First-principles data

DFT-PBE run on GeSiCSn (space group Cm) finished: volume per atom = 19.0 Å³/atom
DFT-PBE run on ferroelectric orthorhombic hafnium oxide, (1 0 0) surface, 10.4 Å film (remark: doubtful: it includes the strain energy of another functional's geometry) finished: surface energy = 1.16 J m-2
PBE+D3(BJ) run on Nb2Se3Te (space group P3m1), Sb substituting for Se (site 1 of 3), under +1% of biaxial strain in the (0001) plane, 16.7% Sb finished: a = 3.507 Å, unit-cell parameter c = 12.49 Å, average distance from the dopant site to its 3 nearest neighbors = 2.907 Å, lattice volume change on a per-atom basis = 0.699 %
PBEsol+D3 run on α-bismuth selenide, nanosheet, 1 layer finished: electron affinity = 5.04 eV
r2SCAN+D3(BJ) run on InSb3Te6 (space group Cm), neutral Te vacancy (site 5 of 6), 30-atom cell, from the pure elements finished: formation energy E_f = 1.63 eV
DFT-PBE run on MgZnSnO4 (space group Pmc21) finished: mean Zn–neighbor distance (6 nearest neighbors) = 2.342 Å
DFT-PBE run on P2-NaCoO2 (space group P63/mmc), Zn substituting for Co, 1 in 8 (remark: doubtful) finished: ΔE_sub = 0.18 eV
DFT-PBEsol run on α-bismuth oxide, (0 1 0) surface, 8.1 Å film finished: electron affinity = 2.68 eV
DFT-r2SCAN run on PtAgCuZn (space group Pmm2), (1 1 0) surface, 11.2 Å film finished: mean NN distance = 2.601 Å, film thickness t from the outermost nuclear positions = 9.325 Å, closest atom–atom distance = 2.558 Å
DFT-PBE run on GeAlAsSe (space group P4/mmm), (110) surface, 10.9 Å film finished: surface energy = 0.21 J m-2
RPBE run on Au (gold) (space group I4/mmm), (1 0 0) surface, 5.1 Å film finished: vacuum work function = 4.65 eV [experiment: Au (fcc, Fm-3m): work function = 5.22 eV (single crystal, (100) face)]
PET-OMat-S (machine-learned potential) run on ZnSiPAs (space group R3m), (11-20) surface, 7.7 Å film finished: surface energy = 0.61 J m-2